Calculated properties

orthorhombic MgCd₂Zn₃Te₆ (Pmm2) by DFT-r2SCAN → hole mass (harmonic mean over directions) 0.280 m_e
rhombohedral Ga₅PBi₂Sb₂ (R3m) by r²SCAN+D4 → density of states within about 0.2 eV of the Fermi level 0.055 states/eV per atom